DFT results

Re1 Se4 Sn1 (P2/m) by PBE (remark: doubtful: it includes the strain energy of another functional's geometry) → formation energy -0.14 eV/atom
Ga1 In1 O3 (R-3c) by revPBE (remark: doubtful: it includes the strain energy of another functional's geometry) → formation energy -1.42 eV/atom
Bi1 F6 Hg1 K2 (Fm-3m) by revTPSS (remark: doubtful: it includes the strain energy of another functional's geometry) → formation energy -2.13 eV/atom
Hf1 O8 Ti2 Zr1 (Cmm2) by PBE → formation energy -3.24 eV/atom
Na2TaNbO6 (C2/c) by PBE → formation energy -2.56 eV/atom
As4 S3 Te3 (C2/m) by r²SCAN (remark: doubtful: it includes the strain energy of another functional's geometry) → formation energy 0.03 eV/atom
C2 Re1 (P6_3/mmc) by rSCAN → formation energy 1.37 eV/atom
SnC7 (P-43m) by LAK → formation energy 1.41 eV/atom
trinickel silicide (Pm-3m) by LDA → formation energy -0.51 eV/atom; vs experimental value: formation enthalpy = -149.1 kJ/mol (298 K)
Fe1 Ni1 Pt2 (P2/m) by SCAN (remark: doubtful: it includes the strain energy of another functional's geometry) → formation energy -0.29 eV/atom
C6 Ge1 Si5 (P3m1) by SCAN (remark: doubtful: it includes the strain energy of another functional's geometry) → formation energy -0.20 eV/atom
Mg1 Se2 Sr1 (P4/mmm) by r²SCAN+rVV10 → formation energy -1.75 eV/atom